Ta(CH3NCH2)(N(CH3)2) adsorbed on N-terminated ε-TaN(10-11) by rev-vdW-DF2 => net Bader charge on the adsorbate -0.40 e, work function change on adsorption (one adsorbate per 1.12 nm²) -0.96 eV, highest harmonic wavenumber of the adsorbate 3016 cm-1
tmm adsorbed on Ru(10-15), tmm: trimethylenemethane by r2SCAN+rVV10//rev-vdW-DF2 (remark: the same calculation in rev-vdW-DF2 missed its lab check) => formation energy (against CH4(g) and H2(g)) 2.10 eV
La_Hf + V_O complex at the (010)-plane 180° domain wall in Pca2₁ orthorhombic HfO2, Pbca-like wall with tetragonal mode reversed and polar layers in registry, q = +1, defect pair at (0, 0, 0) and (-0.25, -0.25, -0.25) in the nonpolar parent cell, 3-fold coordinated O site, one pair per 53 Å² of wall by r2SCAN+rVV10 (remark: not checked against measurements; the defect changes its form as the wall passes; a layer can be half reversed, so the wall's places are only nominal; uncorrected for its images' field, which can attract the wall) => binding energy to the wall (positive if they attract) -0.020 eV
SrRu2As2 [I4/mmm], r2SCAN structure by DFT-r2SCAN => mean Fermi velocity 5.57 ×10⁵ m/s
pyridine adsorbed on Si(100)-(2×1), with one Cl on each dimer atom, adsorbed without dissociation, 0.85/nm² by CCSD(T)-corrected RPA+rSE//r2SCAN+rVV10 (remark: not checked against measurements) => adsorption energy (negative if bound) -0.30 eV
a-InGaZnO4, O atom (bonded to 1 In, 1 Ga and 1 Zn; 3.49 Å from the defect) at interstitial H (charge -1; as H on metal; nearest metals Zn at 1.7 Å, Zn at 1.7 Å, Zn at 2.6 Å, Zn at 2.8 Å and Zn at 3.3 Å) by LAK on r2SCAN geometries (remark: such values missed their lab check; a learned potential made the glass; usually not the lowest form at this charge; includes a lasting rearrangement of the glass) => quadrupole coupling C_Q of ¹⁷O 4.50 MHz
Ir [Fm-3m, cubic], random distribution of interstitial oxygen, N_defects/N_sites = 12.0/100 by DFT-PBEsol => shortest distance from O to the nearest O 2.48 Å, shortest distance from O to the nearest Ir 1.92 Å, shortest distance from Ir to the nearest Ir 2.43 Å
Ru(EtCp)2 adsorbed on β-Si3N4(0001) with 6.0 OH and 6.0 NH per nm², adsorbed without dissociation, 0.67/nm² by HSE06-D3//r2SCAN+rVV10 (remark: not checked against measurements; the surface is metastable, as it has a lower form) => adsorption energy (negative if bound) -0.91 eV
α-cristobalite SiO2(101) with 4.9 Q3 silanols (single Si-OH) per nm², reaction O-SiMe3* + H → O-SiMe2(CH2)* + H2 (hydrogen abstraction by a radical; following O-H* + SiMe3(NMe2) → O-SiMe3* + HNMe2; the grafted Si is bonded to one O of the surface), 1.63 nm² surface cell by rev-vdW-DF2//r2SCAN+rVV10 (remark: not checked against measurements) => adsorption energy before reaction (negative if bound) -0.04 eV, reaction energy (from the separated reactants to the separated products) -0.23 eV, reaction energy (from the separated reactants to the adsorbed products, before desorption) -0.26 eV, desorption energy of the gaseous product 0.02 eV
gaseous BH3(OMe2), name: (dimethyl ether)trihydridoboron by ωB97M-V without VV10//ωB97X-D3(BJ) => dipole moment 4.70 D
amorphous In-Ga-Zn oxide (In:Ga:Zn = 1:3:6), O atom (bonded to 4 Zn; 3.81 Å from the defect) at interstitial H (charge +1; as a hydroxyl; nearest metals Zn at 2.5 Å, In at 2.5 Å, Zn at 2.8 Å, In at 2.8 Å and Zn at 2.8 Å) by DFT-r2SCAN (remark: not checked against measurements; a learned potential made the glass; without the cell's charged background, about 0.2 eV higher per unit of positive charge; with the core hole its sign may differ) => initial-state O 1s binding-energy shift (relative to its element's mean in the defect-free film) 0.17 eV, initial-state O 1s binding-energy shift (relative to the same atom without the defect) -0.08 eV
180° domain boundary on (31-40) in wurtzite BeO, IDB* with kinks 3.5 u.c. apart, migration step = shift of the existing kinks, -2% biaxial strain ⊥ c by r2SCAN+rVV10 (remark: this method missed its lab check) => expansion across the wall 2 pm
an isolated pair of neutral Si and Nb atoms, lowest electronic state found, head-on collision, by centre-of-mass energy by scalar-relativistic MP2 (remark: not checked against measurements) => distance of closest approach (at 1 eV) 1.742 Å, distance of closest approach (at 3 eV) 1.661 Å, distance of closest approach (at 10 eV) 1.491 Å, distance of closest approach (at 30 eV) 1.274 Å, distance of closest approach (at 100 eV) 1.014 Å, distance of closest approach (at 300 eV) 0.757 Å
polar Pca2₁ phase of HfO2 doped with N on 3.12% of anion sites and compensated by vacancies on 1.56% of O sites, variable-cell relaxation to zero stress, Hf32O61N2 supercell by r2SCAN+rVV10 (remark: not checked against measurements) => Hill bulk modulus 232 GPa, Hill shear modulus 116 GPa
the gas-phase oxidative addition Ir(acac)(cod) + NH3 → IrH(acac)(NH2)(cod), acac: acetylacetonate, cod: 1,5-cyclooctadiene by PW6B95-D3(BJ)//ωB97X-D3(BJ) (remark: the same calculation in ωB97M-V missed its lab check on transition metals' reaction enthalpies; a species has a lower, rearranged form) => reaction enthalpy at 298 K 65.9 kJ/mol
Ga2S3 monolayer in the α-In2Se3 structural family, +1% equibiaxial strain, uniform 180° polarization switching, no cell relaxation by DFT-PBEsol (remark: not checked against measurements) => switching barrier 108.28 meV per 5-atom cell